DFT results

SiCl2F2(ads) → SiCl2F(ads) + F(ads) over F-precovered (12.3 per nm²) Ru/Si-terminated RuSi(110) of the CsCl type (simulation cell of 0.97 nm² in the surface plane) was studied in rev-vdW-DF2 (remark: this method missed its lab check on clean surfaces' barriers; the surface itself rearranges; the layer rearranges into a lower form than its reference; the layer has a lower arrangement that the search missed; counts from the reactant's rearranged layer; may include a further rebuilding of the surface; only an estimate, as no saddle converged), where its forward activation barrier from the adsorbed reactant equals 2.25 eV.
Within B2GP-PLYP-D3(BJ)//ωB97X-D3(BJ), the gas-phase dissociative ionization e⁻ + Cr(CO)5(CNMe) → Cr(CO)4(CNMe) + CO⁺ + 2 e⁻ (CNMe: methyl isocyanide) (remark: this method's mean absolute error is over its lab check's limit) is found to have a reaction threshold energy from thermochemistry at 0 K of 16.03 eV.
Within r2SCAN+rVV10//rev-vdW-DF2, the reaction Co(iPr-amd)* + H* → Co* + HiPr-amd* on Co/Si-terminated CoSi2(110) (HiPr-amd: N,N'-diisopropylacetamidine, iPr-amd: N,N'-diisopropylacetamidinate) (remark: the same calculation in rev-vdW-DF2 missed its lab check) is found to have a transition-state energy relative to the separately adsorbed reactants of 1.12 eV.
Within r2SCAN+rVV10 on rescaled rev-vdW-DF2 geometries, near-surface diffusion of H away from the bulk in Al/Ir-terminated IrAl(110) (9.8 H/nm² adlayer (5 per cell), initial state: weakest-bound atom at its most stable site up to 2.15 Å deep, final state: at its most stable surface site, others adsorbed throughout) (remark: not checked against measurements; the saddle leads to a state with another adatom moved; not the effective barrier, as the route passes a lower minimum that would trap the atom) is found to have a transition-state energy relative to the initial state, excluding zero-point energy of 0.12 eV.
Within r²SCAN, an O atom (bonded to 3 Ga at 1.88 to 1.92 Å) in amorphous In-Ga oxide (In:Ga = 1:5) (defect-free, quenched sample 7) (remark: such values missed their lab check; a learned potential made the glass) is found to have a ¹⁷O C_Q of 3.57 MHz and a η (EFG) of 0.85.
Within r²SCAN, a Ge•(Si₂Ge) dangling bond near the relaxed Si0.5Ge0.5(001)/SiO2 boundary (0.5 Å into the Si0.5Ge0.5 from interface 2, total charge +1, reaction: Ge-H + H in a bond of the channel → bare Ge + H2) (remark: one path at one site in one model; the reactants have a lower arrangement; the same calculation in HSE06 missed its lab check) is found to have an initial-state energy relative to an isolated neutral dangling bond, gas-phase H2 and a hole at the valence-band maximum of Si0.5Ge0.5 of 0.41 eV.
a slab model of the monoclinic ZrO2 (001) surface (P21/c, free-standing, 6 cation layers) ((2×1) slab cell, clean, 1 Ca-for-Zr substitution and 1 V_O per 54 Å² surface unit cell, dopants in the surface cation plane) was studied in PBEsol on r2SCAN+rVV10 geometries (remark: the same calculation in r2SCAN+rVV10 missed its lab check; the doped film is only metastable with the dopants in the middle), where its segregation energy of calcium relative to the middle of the film, negative if favourable equals -1.613 eV per Ca.
Cd on Sn's site in rutile SnO2 (P42/mnm) (net spin 1 μB at charge -1 and 0 μB at charge -2) was studied in DD-r2SCAN (remark: such values missed their lab check), where its emission FWHM at 0 K for electron capture in charge state -1 equals 0.47 eV and its spectral width of the emission at T = 0 K (h⁺ capture, initial q = -2) equals 0.44 eV.
An O atom (bonded to 1 In, 1 Ga and 1 Zn; to 2 In and 2 Zn without the defect; 2.69 Å from the defect) at an O vacancy (charge +2; the missing O was bonded to 1 Ga and 2 Zn; nearest metals Zn at 2.0 Å, Ga at 2.4 Å, Zn at 2.7 Å, Zn at 2.8 Å and Ga at 3.3 Å) in non-crystalline In–Ga–Zn oxide with [In]:[Ga]:[Zn] = 2:1:3 was studied in LAK on r2SCAN geometries (remark: such values missed their lab check; a learned potential made the glass; includes a lasting rearrangement of the glass), where its ¹⁷O C_Q equals 4.17 MHz.
Within r2SCAN+rVV10//rev-vdW-DF2, the reaction MoOF4* → MoOF3* + F* on Mo(110) precovered with 10.7 H per nm² (1.12 nm² cell) (remark: the same calculation in rev-vdW-DF2 missed its lab check on clean surfaces' barriers; the saddle is mainly another motion than the bond's breaking) is found to have a forward activation barrier from the adsorbed reactant of 0.46 eV, a transition-state energy referenced to the vapour-phase reactant of -3.03 eV and a transition-state destabilization relative to the clean surface, both energies referenced to the gas (positive = less stable) of 1.07 eV.
an added Ge atom in a-W50Si20N30 (starting positions at the largest voids, after relaxation, mean over sites) was studied in r²SCAN (remark: a learned potential made the glass), where its Bader charge of Ge at its equilibrium site equals -0.14 e, its Bader volume of Ge at its equilibrium site equals 15.5 Å3, its magnetic moment on Ge at its relaxed site equals 0 μ_B and its nearest-neighbor distance of Ge in the relaxed structure equals 2.38 Å.
Within r²SCAN, an In atom (bonded to 6 O at 2.05 to 2.37 Å) in non-crystalline In–Ga–Zn oxide with [In]:[Ga]:[Zn] = 2:3:1 (defect-free, melt-quenched sample 6) (remark: such values missed their lab check, which had only other elements; a learned potential made the glass) is found to have a ¹¹⁵In nuclear quadrupole coupling constant (C_Q) of -296 MHz and a η (EFG) of 0.71.
Within PBEsol ΔSCF on r2SCAN+rVV10 geometries, a surface Hf atom (bonded to 6 O, and to S of the adsorbate; 1.3 Å below the adsorbate-free surface's top heavy atom) beside reacted MeSH (split into CH3S (on Hf) and H (on O)) on bare monoclinic HfO2(-111) (coverage 0.76 per nm²) (remark: its lab check passed, but had no case like this; other products may be lower; less sure for a transition metal in a compound) is found to have a Hf 4f7/2 binding energy shift relative to the substrate peak of -0.11 eV.
Within HSE06 on r2SCAN geometries, an O atom (bonded to 1 In and 3 Zn; 3.17 Å from the defect) at interstitial H (charge -1; as H on metal; nearest metals Zn at 1.7 Å, Zn at 1.9 Å, In at 2.3 Å, Zn at 2.5 Å and Zn at 3.1 Å) in non-crystalline In–Ga–Zn oxide with [In]:[Ga]:[Zn] = 5:1:6 (remark: such values missed their lab check; a learned potential made the glass; usually not the lowest form at this charge; includes a lasting rearrangement of the glass) is found to have a ¹⁷O C_Q of -1.59 MHz.
Zr substituting for Si adjacent to a vacant Si site in low quartz (SiO2) (spin-polarized, total moment 0 μB at charge state -2 and 1 μB at charge state -3, not the lowest-energy structure but a metastable one at charge state -2) was studied in r²SCAN (remark: it has rearranged away from the named sites; the same atoms are lower as another defect; a lower electronic state was found; one charge is never the lowest (negative U); an unsure charge correction; such values missed their lab check), where its Franck–Condon relaxation energy in charge state -2 after a vertical transition from charge state -3 equals 1.58 eV and its Franck–Condon relaxation energy in charge state -3 after a vertical transition from charge state -2 equals 4.17 eV.
Within r2SCAN+rVV10, the reaction Cl* + H* → HCl(g) (recombinative desorption) at two top atoms that face each other across a trough (Si-Cl and Ge-H) on otherwise H-terminated Si(110) (1.25 nm² slab cell) (remark: this method missed its lab check on barriers) is found to have a barrier height of 2.68 eV, an E_a,rev (from adsorbed products) of 0.06 eV and an energetic span δE, max(E_j − E_i) with state j after state i, desorption included of 2.84 eV.
an extra Ti atom in organosilicate glass (SiCOH) with one methyl group to each Si (charge 0, mean over cells) was studied in r²SCAN (remark: the glass is a bond-switching model; a saddle is unconfirmed; charge or spin leaves the guest in some cells), where its Bader charge of titanium (Ti) at the saddle point of the diffusion hop equals 1.72 e, its N↑ − N↓ at the saddle point of migration equals 0.7 μ_B, its Ti nearest-neighbor distance at the top of the migration barrier equals 1.72 Å and its transition-state strain energy of the glass matrix for migration equals 11.30 eV.
Within optB88-vdW on rev-vdW-DF2 geometries, an ordered monolayer of the thiol C4H10S (R-SH → RS* + H*, R = butyl, H* on a surface anion) on bare (10-10)-oriented GaN surface (3.04 × 10¹⁴ molecules/cm², 1 per cell) (remark: this kind of calculation missed its lab check; such changes were mostly too negative) is found to have a ΔΦ (vacuum level shift, no band bending) of -0.27 eV.
An O atom (bonded to H and C; donating an H bond to O) of intact adsorbed EtCOOH on hydroxylated (-111) surface of monoclinic ZrO2 with 4.5 bridging OH groups per nm² (at a coverage of 0.75/nm²) was studied in r2SCAN+rVV10 (remark: at best metastable, as a reacted form is lower; a bond of the surface opens), where its bonded O–H distance equals 1.11 Å, its bonded O–C distance equals 1.28 Å, its length of the hydrogen bond donated to oxygen, measured between H and the acceptor equals 1.33 Å and its height relative to the topmost heavy atom of the surface before adsorption equals 1.8 Å.
Within RPBE//rev-vdW-DF2, the reaction Cu(C2H5)* → Cu* + C2H5* on Al/Cu-terminated θ-CuAl2(101) (remark: this method puts whole depositions too far uphill) is found to have a ΔE_r (each adsorbed species calculated separately) of -0.36 eV.
An ordered monolayer of the phosphonic acid C6H2F5O3P (R-PO(OH)2 → RPO3H* + ½ H2, R = pentafluorophenyl) on (111) face of bare aluminum (4.15 × 10¹⁴ molecules/cm², 2 per cell) was studied in BEEF-vdW on rev-vdW-DF2 geometries (remark: not checked against measurements), where its work function of the surface without the monolayer equals 4.27 eV.
Within HSE06, a single arsenic vacancy near the interface of fully strained In0.5Al0.5As on (001)-oriented In0.5Ga0.5As (in the In0.5Ga0.5As, 6.6 Å away from interface 1, site bonded to 2 gallium and 2 indium atoms) (remark: one site in one model; shallow levels aren't counted) is found to have a thermodynamically stable charge state for all Fermi levels in the In0.5Ga0.5As gap of 1 e.
Mo substituting for In adjacent to a native O interstitial in bixbyite In2O3 (charge +1, C1 symmetry, local vibrational mode: the 5th highest of 6, mostly of atoms other than the defect's O) was studied in r²SCAN (remark: its lab check passed, but had no case like this; may lie within the host's longitudinal optical band), where its harmonic wavenumber equals 654 cm⁻¹ and its ω_harm (¹⁶O→¹⁸O at defect O) equals 651 cm⁻¹.
the F-for-O substitution in amorphous In-Ga oxide with 1 In to every 1 Ga (local environment of the original O: three Ga–O bonds (1.89, 1.92, 2.20 Å), one In–O bond (2.16 Å)) was studied in HSE06 (remark: a learned potential made the glass; not checked against measurements; one site in one model), where its Fermi level, counted upwards from the conduction band minimum, at which the ion takes two electrons and parts into a neutral O vacancy and a distant ion (charge +1) equals 0.53 eV.